DFT results

- Cu4Zn4AsP3 in P-43m, +1.5% biaxial strain in the (001) plane: PET-OMAD-S (machine-learned potential) volume 15.1 Å³ per atom
- wurtzite MgO, in the ZnO lattice: DFT-PBEsol shear modulus (Hill average) 49.02 GPa, Young's modulus (Hill average) 130.0 GPa, elastic constant C11 198.9 GPa, elastic constant C12 102.4 GPa, elastic constant C13 86.43 GPa; vs measured: unstrained MgO (Fm-3m): Young's modulus 305 GPa (ceramic); unstrained MgO (cubic, Fm-3m): shear modulus 128 GPa (polycrystal, 293 K)